Relaxed structures from a DFT study of a neutral Sb atom on N's site in clean AlN(0001)-2×2 with Al adatoms

They can include metastable forms, forms that only their symmetry keeps from distorting, and reference structures, such as a clean host or a free molecule. Many lattices were held, and may come from another functional. Learned potentials proposed many of the starting structures, and made any amorphous part.

A slab (63 Al, 3 B, 9 F, 9 H, 59 N and 1 Sb atoms), relaxed in r2SCAN+rVV10 with the first 45 atoms held:
144
Lattice="10.7519 0 0 -5.3759 9.3114 0 0 0 27.5" pbc="T T F"
F 0.502 0.077 6
F 2.504 1.078 6
F 7.746 1.948 6
F 5.878 3.181 6
F 7.88 4.182 6
F 2.37 5.052 6
F 0.502 6.285 6
F 2.504 7.286 6
F -3.006 8.156 6
B 1.792 0 6.457
B 7.168 3.104 6.457
B 1.792 6.208 6.457
H 7.168 0 6.987
H -0.896 1.552 6.987
H 4.48 1.552 6.987
H 1.792 3.104 6.987
H -0.896 4.656 6.987
H 4.48 4.656 6.987
H -3.584 6.208 6.987
H -0.896 7.76 6.987
H 4.48 7.76 6.987
N 1.792 0 7.997
N 7.168 0 7.997
N -0.896 1.552 7.997
N 4.48 1.552 7.997
N 1.792 3.104 7.997
N 7.168 3.104 7.997
N -0.896 4.656 7.997
N 4.48 4.656 7.997
N -3.584 6.208 7.997
N 1.792 6.208 7.997
N -0.896 7.76 7.997
N 4.48 7.76 7.997
Al 3.584 0 8.585
Al 8.96 0 8.585
Al 0.896 1.552 8.585
Al 6.272 1.552 8.585
Al -1.792 3.104 8.585
Al 3.584 3.104 8.585
Al 0.896 4.656 8.585
Al 6.272 4.656 8.585
Al -1.792 6.208 8.585
Al 3.584 6.208 8.585
Al -4.48 7.76 8.585
Al 0.896 7.76 8.585
N 3.594 0.001 10.471
N 8.958 0 10.463
N 6.268 1.546 10.472
N 0.892 1.56 10.465
N -1.787 3.106 10.471
N 3.584 3.103 10.463
N 0.891 4.648 10.47
N 6.267 4.661 10.468
N -1.791 6.208 10.465
N 3.59 6.205 10.473
N 0.891 7.765 10.468
N 6.269 7.752 10.47
Al 1.792 0.004 11.069
Al -0.894 1.556 11.088
Al 4.481 1.553 11.096
Al 1.79 3.104 11.093
Al 7.166 3.106 11.079
Al -0.894 4.655 11.096
Al 4.483 4.653 11.094
Al 1.787 6.207 11.076
Al 7.166 6.204 11.091
Al -0.893 7.761 11.096
Al 4.48 7.757 11.089
Al 1.786 9.309 11.091
N 1.793 0.008 12.95
N -0.894 1.555 12.96
N 4.48 1.557 12.976
N 1.794 3.102 12.969
N 7.163 3.108 12.97
N 4.486 4.646 12.973
N -0.895 4.659 12.976
N 1.783 6.208 12.964
N 7.169 6.201 12.968
N -0.891 7.759 12.977
N 4.477 7.759 12.965
N 1.784 9.307 12.97
Al 3.58 0.003 13.574
Al 8.955 0.009 13.568
Al 0.896 1.553 13.591
Al 6.273 1.551 13.584
Al 3.578 3.103 13.597
Al 8.958 3.101 13.579
Al 0.9 4.65 13.592
Al 6.273 4.657 13.605
Al -1.795 6.211 13.587
Al 3.578 6.197 13.562
Al -4.471 7.766 13.559
Al 0.899 7.757 13.606
N 8.953 0.014 15.433
N 3.576 6.184 15.431
N -4.468 7.772 15.424
N -1.796 9.308 15.449
N 6.284 1.545 15.468
N 0.891 1.553 15.473
N 3.57 3.106 15.482
N 8.954 3.104 15.452
N 0.901 4.64 15.473
N 6.271 4.663 15.516
N -1.799 6.219 15.464
N 0.905 7.753 15.518
Al 4.478 7.758 15.99
Al 1.786 0.003 16.089
Al 7.199 0.011 16.104
Al 4.479 1.546 16.095
Al 9.85 1.552 16.096
Al 1.776 3.086 16.138
Al 7.182 3.089 16.079
Al -0.902 4.657 16.065
Al 4.456 4.656 16.091
Al 1.809 6.173 16.088
Al -3.584 6.253 16.096
Al -0.915 7.764 16.076
N 4.466 7.739 17.797
N -0.913 4.673 17.896
N 1.83 0.006 17.963
N 7.181 0.006 18.033
N 9.826 1.56 17.96
N 1.804 3.075 18.046
N 7.141 3.08 17.992
N 4.468 4.629 18.019
N 1.817 6.174 17.997
N -3.603 6.265 18.004
N -0.902 7.795 17.989
Al 6.29 4.68 18.38
Al 0.908 7.733 18.379
Al 3.611 0.09 18.529
Al 6.19 1.538 18.566
Al 3.615 3.012 18.566
Al -1.775 3.11 18.643
Al 3.626 6.275 18.65
Al 0.851 1.506 18.723
Al 0.863 4.638 18.671
Al -1.803 6.209 18.67
Al 6.159 7.832 18.685
Al 3.704 9.249 18.69
Al -0.924 4.671 20.47
Sb 4.481 1.532 20.624
Al 4.38 7.561 20.807
Al 0.194 0.337 20.951

A slab (63 Al, 3 B, 9 F, 9 H, 59 N and 1 Sb atoms), relaxed in r2SCAN+rVV10 with the first 45 atoms held:
144
Lattice="10.7519 0 0 -5.3759 9.3114 0 0 0 27.5" pbc="T T F"
F 0.502 0.077 6
F 2.504 1.078 6
F 7.746 1.948 6
F 5.878 3.181 6
F 7.88 4.182 6
F 2.37 5.052 6
F 0.502 6.285 6
F 2.504 7.286 6
F -3.006 8.156 6
B 1.792 0 6.457
B 7.168 3.104 6.457
B 1.792 6.208 6.457
H 7.168 0 6.987
H -0.896 1.552 6.987
H 4.48 1.552 6.987
H 1.792 3.104 6.987
H -0.896 4.656 6.987
H 4.48 4.656 6.987
H -3.584 6.208 6.987
H -0.896 7.76 6.987
H 4.48 7.76 6.987
N 1.792 0 7.997
N 7.168 0 7.997
N -0.896 1.552 7.997
N 4.48 1.552 7.997
N 1.792 3.104 7.997
N 7.168 3.104 7.997
N -0.896 4.656 7.997
N 4.48 4.656 7.997
N -3.584 6.208 7.997
N 1.792 6.208 7.997
N -0.896 7.76 7.997
N 4.48 7.76 7.997
Al 3.584 0 8.585
Al 8.96 0 8.585
Al 0.896 1.552 8.585
Al 6.272 1.552 8.585
Al -1.792 3.104 8.585
Al 3.584 3.104 8.585
Al 0.896 4.656 8.585
Al 6.272 4.656 8.585
Al -1.792 6.208 8.585
Al 3.584 6.208 8.585
Al -4.48 7.76 8.585
Al 0.896 7.76 8.585
N 3.592 0.004 10.469
N 6.265 1.546 10.472
N 0.896 1.565 10.468
N -1.781 3.106 10.469
N 3.581 3.106 10.465
N 0.896 4.647 10.471
N 6.262 4.662 10.469
N -1.79 6.205 10.465
N 3.588 6.203 10.469
N 0.894 7.761 10.469
N 6.266 7.754 10.472
N 3.586 9.31 10.465
Al 1.791 0.007 11.069
Al -0.888 1.556 11.087
Al 4.474 1.558 11.097
Al 1.792 3.108 11.11
Al 7.17 3.107 11.068
Al -0.885 4.653 11.096
Al 4.474 4.656 11.102
Al 1.793 6.201 11.084
Al 7.164 6.204 11.086
Al 4.474 7.747 11.092
Al -0.894 7.765 11.086
Al 1.787 9.308 11.086
N 7.174 3.109 12.95
N 1.788 0.013 12.952
N -0.884 1.554 12.962
N 4.468 1.569 12.977
N 1.798 3.112 12.998
N -0.878 4.655 12.977
N 4.469 4.651 12.984
N 1.793 6.197 12.975
N 7.166 6.202 12.963
N 4.466 7.738 12.97
N -0.895 7.767 12.96
N 1.789 9.306 12.963
Al 8.968 0.001 13.549
Al -4.482 7.769 13.544
Al 3.577 0.006 13.573
Al 0.903 1.562 13.605
Al 6.271 1.56 13.552
Al -1.786 3.103 13.573
Al 3.579 3.115 13.641
Al 6.26 4.647 13.578
Al 0.909 4.658 13.636
Al -1.786 6.209 13.557
Al 3.57 6.186 13.628
Al 0.897 7.743 13.579
N 8.977 0.001 15.409
N 6.275 1.559 15.418
N -1.788 6.214 15.421
N -4.487 7.776 15.406
N 3.574 0.01 15.451
N 0.907 1.571 15.497
N -1.78 3.101 15.451
N 3.582 3.119 15.547
N 6.258 4.643 15.459
N 0.911 4.662 15.544
N 3.562 6.171 15.535
N 0.894 7.741 15.459
Al 7.178 3.1 16.048
Al 7.16 6.217 15.975
Al -0.904 7.766 16.046
Al 4.477 7.753 16.012
Al 1.803 9.309 15.975
Al 1.781 0 16.078
Al -0.89 1.543 16.077
Al 4.494 1.548 16.067
Al -0.906 4.666 16.067
Al 1.791 3.103 16.207
Al 4.509 4.646 16.215
Al 1.769 6.227 16.216
N 7.197 0.006 17.814
N -3.593 6.236 17.814
N 4.582 1.495 17.919
N 7.213 3.082 17.925
N -0.995 4.715 17.919
N 4.463 7.73 17.857
N -0.937 7.788 17.924
N 9.786 1.485 17.951
N -3.607 9.217 17.951
N 4.646 4.69 18.167
N 1.738 6.368 18.167
Al 3.539 0.027 18.543
Al 6.391 1.51 18.512
Al -1.745 3.079 18.544
Al -1.887 6.29 18.509
Al 6.25 7.657 18.495
Al 3.507 9.241 18.492
Al 6.539 4.7 18.665
Al 3.605 6.244 18.684
Al 0.801 8.013 18.664
Al 0.513 0.888 18.994
Al 4.256 3.016 19.012
Al 0.484 5.194 19.012
Sb 1.77 3.066 19.154
Al 4.617 8 20.386
Al 4.966 0.83 20.497
Al -1.766 4.717 20.497

A slab (63 Al, 3 B, 9 F, 9 H, 59 N and 1 Sb atoms), relaxed in r2SCAN+rVV10 with the first 45 atoms held:
144
Lattice="10.7519 0 0 -5.3759 9.3114 0 0 0 27.5" pbc="T T F"
F 0.502 0.077 6
F 2.504 1.078 6
F 7.746 1.948 6
F 5.878 3.181 6
F 7.88 4.182 6
F 2.37 5.052 6
F 0.502 6.285 6
F 2.504 7.286 6
F -3.006 8.156 6
B 1.792 0 6.457
B 7.168 3.104 6.457
B 1.792 6.208 6.457
H 7.168 0 6.987
H -0.896 1.552 6.987
H 4.48 1.552 6.987
H 1.792 3.104 6.987
H -0.896 4.656 6.987
H 4.48 4.656 6.987
H -3.584 6.208 6.987
H -0.896 7.76 6.987
H 4.48 7.76 6.987
N 1.792 0 7.997
N 7.168 0 7.997
N -0.896 1.552 7.997
N 4.48 1.552 7.997
N 1.792 3.104 7.997
N 7.168 3.104 7.997
N -0.896 4.656 7.997
N 4.48 4.656 7.997
N -3.584 6.208 7.997
N 1.792 6.208 7.997
N -0.896 7.76 7.997
N 4.48 7.76 7.997
Al 3.584 0 8.585
Al 8.96 0 8.585
Al 0.896 1.552 8.585
Al 6.272 1.552 8.585
Al -1.792 3.104 8.585
Al 3.584 3.104 8.585
Al 0.896 4.656 8.585
Al 6.272 4.656 8.585
Al -1.792 6.208 8.585
Al 3.584 6.208 8.585
Al -4.48 7.76 8.585
Al 0.896 7.76 8.585
N 8.96 0 10.473
N 0.878 1.541 10.455
N 6.291 1.541 10.46
N -1.786 3.104 10.482
N 3.583 3.105 10.49
N 0.879 4.668 10.459
N 6.29 4.666 10.455
N -1.792 6.207 10.473
N 3.582 6.229 10.459
N 0.894 7.762 10.479
N 6.269 7.755 10.482
N -1.792 9.29 10.46
Al 4.509 1.502 11.038
Al 1.73 3.103 11.035
Al 4.512 4.71 11.035
Al 1.792 0.003 11.095
Al 9.851 1.553 11.11
Al 7.165 3.106 11.095
Al -0.901 4.655 11.112
Al -3.582 6.212 11.11
Al 1.793 6.207 11.101
Al -0.888 7.753 11.11
Al 4.484 7.763 11.112
Al 1.794 9.301 11.11
N 4.513 1.495 12.886
N 1.716 3.102 12.88
N 4.52 4.721 12.88
N 1.802 0.024 12.999
N 9.846 1.554 12.994
N 7.142 3.107 12.999
N -0.906 4.652 12.997
N -3.581 6.217 12.994
N 1.804 6.188 13.009
N -0.878 7.748 12.995
N 4.489 7.767 12.997
N 1.793 9.291 12.995
Al 3.579 3.112 13.152
Al 8.959 0.001 13.604
Al 6.267 1.535 13.616
Al 0.888 1.571 13.638
Al 8.938 3.102 13.613
Al 0.891 4.637 13.633
Al 6.26 4.672 13.638
Al -1.792 6.209 13.604
Al 3.603 6.203 13.633
Al 0.909 7.737 13.641
Al -4.467 7.778 13.614
Al -1.774 9.307 13.616
N 8.961 0.006 15.479
N 6.371 1.459 15.508
Sb 3.569 3.131 15.547
N 8.909 3.099 15.501
N 0.78 4.69 15.535
N -1.797 6.21 15.479
N 3.614 6.326 15.534
N -4.45 7.801 15.501
N -1.76 9.179 15.509
N 0.78 1.523 15.555
N 6.355 4.742 15.555
N 0.923 7.713 15.564
Al 1.827 0.032 16.148
Al 9.76 1.54 16.131
Al 7.123 3.09 16.147
Al -0.993 4.668 16.11
Al -3.525 6.285 16.131
Al -0.88 7.669 16.141
Al 4.519 7.85 16.11
Al 1.863 9.252 16.141
Al 1.83 6.143 16.182
Al 4.693 1.183 16.295
Al 1.357 3.117 16.401
Al 4.687 5.04 16.401
N 9.817 1.549 18.031
N -0.912 4.641 17.957
N -3.562 6.241 18.031
N 4.501 7.766 17.957
N 4.534 1.46 18.097
N 7.16 3.071 18.054
N 1.822 6.156 18.129
N -0.889 7.726 18.052
N -3.55 9.302 18.054
N 1.818 9.289 18.052
N 1.683 3.072 18.291
N 4.564 4.735 18.291
Al 0.908 7.74 18.51
Al 0.829 1.448 18.676
Al 3.61 3.06 18.694
Al 8.955 3.11 18.686
Al 6.397 4.662 18.678
Al -1.787 6.182 18.715
Al -4.482 7.767 18.687
Al 3.604 9.294 18.715
Al 6.306 1.519 18.807
Al 0.8 4.671 18.848
Al 3.619 6.298 18.848
Al -1.779 9.267 18.807
Al 4.501 1.516 20.58
Al -1.092 4.645 20.573
Al 4.587 7.923 20.574

A slab (63 Al, 3 B, 9 F, 9 H, 59 N and 1 Sb atoms), relaxed in r2SCAN+rVV10 with the first 45 atoms held:
144
Lattice="10.7519 0 0 -5.3759 9.3114 0 0 0 27.5" pbc="T T F"
F 0.502 0.077 6
F 2.504 1.078 6
F 7.746 1.948 6
F 5.878 3.181 6
F 7.88 4.182 6
F 2.37 5.052 6
F 0.502 6.285 6
F 2.504 7.286 6
F -3.006 8.156 6
B 1.792 0 6.457
B 7.168 3.104 6.457
B 1.792 6.208 6.457
H 7.168 0 6.987
H -0.896 1.552 6.987
H 4.48 1.552 6.987
H 1.792 3.104 6.987
H -0.896 4.656 6.987
H 4.48 4.656 6.987
H -3.584 6.208 6.987
H -0.896 7.76 6.987
H 4.48 7.76 6.987
N 1.792 0 7.997
N 7.168 0 7.997
N -0.896 1.552 7.997
N 4.48 1.552 7.997
N 1.792 3.104 7.997
N 7.168 3.104 7.997
N -0.896 4.656 7.997
N 4.48 4.656 7.997
N -3.584 6.208 7.997
N 1.792 6.208 7.997
N -0.896 7.76 7.997
N 4.48 7.76 7.997
Al 3.584 0 8.585
Al 8.96 0 8.585
Al 0.896 1.552 8.585
Al 6.272 1.552 8.585
Al -1.792 3.104 8.585
Al 3.584 3.104 8.585
Al 0.896 4.656 8.585
Al 6.272 4.656 8.585
Al -1.792 6.208 8.585
Al 3.584 6.208 8.585
Al -4.48 7.76 8.585
Al 0.896 7.76 8.585
N 6.267 1.545 10.48
N 0.892 1.559 10.503
N -1.798 3.122 10.458
N 3.606 3.107 10.452
N 0.884 4.67 10.458
N 6.268 4.662 10.475
N -1.791 6.206 10.473
N 3.593 6.209 10.48
N 6.26 7.731 10.457
N 0.892 7.766 10.475
N -1.761 9.308 10.458
N 3.57 9.293 10.452
Al 9.794 1.553 11.034
Al 1.822 3.158 11.034
Al -3.553 9.258 11.013
Al 4.48 1.55 11.116
Al 7.158 3.106 11.092
Al -0.894 4.653 11.116
Al 4.488 4.664 11.11
Al 1.795 6.217 11.092
Al 7.169 6.198 11.109
Al -0.889 7.754 11.11
Al 4.482 7.758 11.116
Al 1.781 9.309 11.11
N 9.787 1.549 12.883
N 1.829 3.163 12.883
N -3.548 9.25 12.871
N 7.155 0.002 12.992
N 4.457 1.552 13.011
N 7.154 3.101 12.983
N -0.884 4.636 13.01
N 4.485 4.667 12.992
N -3.573 6.195 12.992
N 1.802 6.218 12.983
N -0.891 7.744 12.992
N 4.492 7.78 13.011
Al 0.898 1.549 13.114
Al 8.947 0.017 13.629
Al 6.258 1.552 13.62
Al 3.576 3.123 13.629
Al 8.945 3.085 13.624
Al 0.92 4.659 13.624
Al 6.274 4.653 13.615
Al -1.783 6.193 13.624
Al 3.591 6.22 13.62
Al -4.456 7.757 13.624
Al 0.898 7.757 13.615
Al -1.802 9.289 13.624
Sb 0.897 1.55 15.528
N 6.239 1.551 15.509
N 8.842 3.129 15.516
N 3.667 3.191 15.519
N 6.273 4.654 15.51
N 0.934 4.77 15.516
N -1.773 6.176 15.511
N 3.602 6.236 15.509
N 6.31 7.643 15.516
N 0.897 7.758 15.51
N -1.71 9.221 15.516
N 3.467 9.284 15.519
Al 4.44 1.55 16.137
Al 7.088 3.111 16.143
Al -0.874 4.618 16.136
Al 4.529 4.72 16.143
Al 7.202 6.131 16.142
Al 1.826 6.281 16.143
Al -0.846 7.693 16.142
Al 4.502 7.793 16.136
Al 1.711 9.301 16.143
Al 9.407 1.551 16.373
Al 2.017 3.492 16.373
Al -3.358 8.92 16.373
N 7.167 0.002 18.047
N 4.462 1.55 17.979
N 7.167 3.098 18.047
N -0.885 4.637 17.977
N 4.48 4.657 18.047
N -3.578 6.206 18.046
N 1.798 6.206 18.047
N -0.896 7.754 18.046
N 4.491 7.774 17.978
Al 0.898 1.549 18.237
N 9.743 1.55 18.243
N 1.851 3.201 18.243
N -3.525 9.209 18.244
Al 6.274 4.654 18.559
Al 0.897 7.758 18.56
Al 6.255 1.55 18.712
Al -1.781 6.189 18.709
Al 3.595 6.222 18.711
Al 3.661 0.011 18.825
Al 3.661 3.087 18.824
Al -1.816 3.174 18.824
Al 0.847 4.711 18.824
Al 6.224 7.699 18.824
Al 3.56 9.237 18.823
Al 4.615 1.55 20.599
Al -0.963 4.771 20.598
Al 4.414 7.642 20.599

A slab (63 Al, 3 B, 9 F, 9 H, 59 N and 1 Sb atoms), relaxed in r2SCAN+rVV10 with the first 45 atoms held:
144
Lattice="10.7519 0 0 -5.3759 9.3114 0 0 0 27.5" pbc="T T F"
F 0.502 0.077 6
F 2.504 1.078 6
F 7.746 1.948 6
F 5.878 3.181 6
F 7.88 4.182 6
F 2.37 5.052 6
F 0.502 6.285 6
F 2.504 7.286 6
F -3.006 8.156 6
B 1.792 0 6.457
B 7.168 3.104 6.457
B 1.792 6.208 6.457
H 7.168 0 6.987
H -0.896 1.552 6.987
H 4.48 1.552 6.987
H 1.792 3.104 6.987
H -0.896 4.656 6.987
H 4.48 4.656 6.987
H -3.584 6.208 6.987
H -0.896 7.76 6.987
H 4.48 7.76 6.987
N 1.792 0 7.997
N 7.168 0 7.997
N -0.896 1.552 7.997
N 4.48 1.552 7.997
N 1.792 3.104 7.997
N 7.168 3.104 7.997
N -0.896 4.656 7.997
N 4.48 4.656 7.997
N -3.584 6.208 7.997
N 1.792 6.208 7.997
N -0.896 7.76 7.997
N 4.48 7.76 7.997
Al 3.584 0 8.585
Al 8.96 0 8.585
Al 0.896 1.552 8.585
Al 6.272 1.552 8.585
Al -1.792 3.104 8.585
Al 3.584 3.104 8.585
Al 0.896 4.656 8.585
Al 6.272 4.656 8.585
Al -1.792 6.208 8.585
Al 3.584 6.208 8.585
Al -4.48 7.76 8.585
Al 0.896 7.76 8.585
N 6.327 1.542 10.418
N 3.556 3.153 10.412
N -1.811 9.26 10.418
N 8.973 0.004 10.479
N 0.912 1.557 10.501
N -1.772 3.098 10.486
N 6.259 4.644 10.501
N 0.891 4.661 10.486
N -1.802 6.199 10.479
N 3.582 6.215 10.486
N 6.268 7.739 10.486
N 0.884 7.781 10.5
Al 4.482 1.55 10.751
Al 7.181 0.004 11.134
Al -0.877 1.553 11.126
Al 1.788 3.118 11.135
Al 7.183 3.097 11.116
Al -0.894 4.654 11.108
Al 4.47 4.666 11.135
Al 1.784 6.221 11.107
Al 7.158 6.192 11.126
Al -0.906 7.75 11.134
Al 4.482 7.757 11.108
Al -3.585 9.295 11.115
N -0.854 1.551 13.028
N 7.293 3.15 13.025
N 1.691 3.189 13.035
N -0.896 4.657 12.996
N 4.457 4.786 13.035
N 1.772 6.244 13.019
N 7.149 6.172 13.028
N -0.918 7.627 13.034
N 4.48 7.761 12.996
N -3.685 9.227 13.024
N 1.918 9.265 13.033
Sb 4.479 1.555 13.098
Al -1.702 3.121 13.643
Al 0.836 4.728 13.642
Al -1.823 6.12 13.647
Al 3.552 6.296 13.643
Al 6.213 7.69 13.643
Al 3.676 9.295 13.647
Al 0.937 1.551 13.673
Al 6.253 4.62 13.674
Al 0.878 7.792 13.673
Al 6.719 1.553 13.827
Al 3.36 3.492 13.834
Al -2.016 8.926 13.827
N 8.981 0.004 15.539
N -1.772 3.1 15.536
N 0.89 4.676 15.537
N -1.805 6.192 15.539
N 3.571 6.224 15.536
N 6.266 7.741 15.536
N 0.911 1.552 15.594
N 6.265 4.643 15.595
N 0.89 7.772 15.595
N 6.39 1.552 15.665
N 3.526 3.206 15.67
N -1.85 9.21 15.665
Al 4.481 1.552 16.07
Al 9.852 1.552 16.184
Al 1.756 3.135 16.243
Al 7.213 3.119 16.242
Al -0.895 4.656 16.162
Al 4.471 4.703 16.243
Al -3.581 6.212 16.185
Al 1.795 6.204 16.186
Al -0.905 7.713 16.242
Al 4.481 7.76 16.162
Al -3.619 9.28 16.242
Al 1.837 9.297 16.242
N 4.481 1.552 17.934
N -0.895 4.656 17.995
N 4.481 7.759 17.995
N 9.837 1.552 18.091
N 1.775 3.117 18.135
N 7.188 3.112 18.134
N 4.479 4.677 18.135
N -3.574 6.225 18.091
N 1.803 6.19 18.093
N -0.898 7.739 18.134
N -3.6 9.299 18.134
N 1.812 9.303 18.134
Al 0.881 1.552 18.593
Al 6.281 4.669 18.593
Al 0.904 7.746 18.594
Al 3.606 0.035 18.73
Al 6.232 1.552 18.73
Al 3.605 3.068 18.726
Al -1.764 3.13 18.777
Al 0.86 4.666 18.78
Al -1.782 6.171 18.777
Al 3.595 6.245 18.78
Al 6.236 7.749 18.778
Al 3.612 9.285 18.777
Al 4.48 1.554 20.557
Al -0.896 4.655 20.6
Al 4.481 7.76 20.601

A slab (63 Al, 3 B, 9 F, 9 H, 59 N and 1 Sb atoms), relaxed in r2SCAN+rVV10 with the first 45 atoms held:
144
Lattice="10.7519 0 0 -5.3759 9.3114 0 0 0 27.5" pbc="T T F"
F 0.502 0.077 6
F 2.504 1.078 6
F 7.746 1.948 6
F 5.878 3.181 6
F 7.88 4.182 6
F 2.37 5.052 6
F 0.502 6.285 6
F 2.504 7.286 6
F -3.006 8.156 6
B 1.792 0 6.457
B 7.168 3.104 6.457
B 1.792 6.208 6.457
H 7.168 0 6.987
H -0.896 1.552 6.987
H 4.48 1.552 6.987
H 1.792 3.104 6.987
H -0.896 4.656 6.987
H 4.48 4.656 6.987
H -3.584 6.208 6.987
H -0.896 7.76 6.987
H 4.48 7.76 6.987
N 1.792 0 7.997
N 7.168 0 7.997
N -0.896 1.552 7.997
N 4.48 1.552 7.997
N 1.792 3.104 7.997
N 7.168 3.104 7.997
N -0.896 4.656 7.997
N 4.48 4.656 7.997
N -3.584 6.208 7.997
N 1.792 6.208 7.997
N -0.896 7.76 7.997
N 4.48 7.76 7.997
Al 3.584 0 8.585
Al 8.96 0 8.585
Al 0.896 1.552 8.585
Al 6.272 1.552 8.585
Al -1.792 3.104 8.585
Al 3.584 3.104 8.585
Al 0.896 4.656 8.585
Al 6.272 4.656 8.585
Al -1.792 6.208 8.585
Al 3.584 6.208 8.585
Al -4.48 7.76 8.585
Al 0.896 7.76 8.585
N 0.859 1.508 10.416
N 3.639 3.106 10.413
N 0.863 4.698 10.42
N 3.579 0.017 10.504
N 6.279 1.55 10.485
N -1.767 3.103 10.505
N 6.28 4.658 10.482
N -1.795 6.221 10.478
N 3.581 6.192 10.502
N 6.257 7.745 10.486
N 0.88 7.775 10.481
N 3.58 9.299 10.48
Al 1.787 3.101 10.751
Al 7.163 -0.001 11.107
Al 9.856 1.536 11.138
Al 4.494 1.558 11.134
Al 7.18 3.106 11.107
Al -0.898 4.671 11.133
Al 4.498 4.652 11.132
Al 1.777 6.222 11.113
Al 7.165 6.206 11.108
Al 4.472 7.745 11.126
Al -0.902 7.775 11.125
Al -3.603 9.304 11.119
N 4.606 1.512 13.033
N 9.761 1.46 13.04
N 7.203 3.108 13.017
N -0.996 4.746 13.032
N 4.61 4.7 13.031
N 7.168 6.203 12.995
N 1.764 6.343 13.021
N 4.459 7.727 13.028
N -0.912 7.792 13.026
N -3.618 9.185 13.03
N 1.789 9.309 12.995
Sb 1.782 3.083 13.099
Al 6.367 1.536 13.643
Al -1.855 6.281 13.648
Al 6.244 7.668 13.641
Al 3.517 9.241 13.646
Al 3.56 0.032 13.65
Al -1.757 3.102 13.65
Al 6.366 4.674 13.662
Al 3.56 6.171 13.654
Al 0.866 7.849 13.662
Al 4.021 3.111 13.822
Al 0.684 5.038 13.816
Al 0.67 1.158 13.876
N 3.575 0.006 15.544
N 6.302 1.551 15.536
N -1.785 3.101 15.544
N -1.81 6.234 15.539
N 3.572 6.191 15.549
N 6.267 7.739 15.534
N 3.566 9.298 15.537
N 6.294 4.661 15.578
N 0.888 7.782 15.578
N 3.69 3.115 15.659
N 0.85 4.754 15.655
N 0.843 1.462 15.751
Al 1.809 3.135 16.1
Al 7.173 0.013 16.199
Al 4.515 1.525 16.201
Al 9.775 1.54 16.241
Al 7.181 3.095 16.186
Al -0.938 4.673 16.201
Al 4.499 4.688 16.242
Al -3.578 6.22 16.199
Al 1.807 6.241 16.241
Al -0.912 7.768 16.185
Al 4.474 7.751 16.158
Al -3.556 9.237 16.242
N 4.492 1.528 18.023
N 1.804 3.127 18.039
N -0.925 4.655 18.022
N 4.48 7.762 17.993
N 7.176 0.012 18.099
N 9.806 1.553 18.131
N 7.171 3.092 18.089
N 4.481 4.671 18.133
N -3.58 6.222 18.099
N 1.803 6.216 18.133
N -0.91 7.758 18.088
N -3.56 9.27 18.132
Al 0.894 1.551 18.396
Al 6.286 4.655 18.586
Al 0.886 7.772 18.585
Al 3.596 3.073 18.732
Al 0.861 4.651 18.734
Al 3.61 0.011 18.801
Al 6.255 1.553 18.779
Al -1.798 3.133 18.8
Al -1.784 6.195 18.777
Al 3.603 6.242 18.799
Al 6.232 7.75 18.79
Al 3.593 9.273 18.789
Al 4.492 1.569 20.586
Al -0.893 4.675 20.585
Al 4.474 7.753 20.609
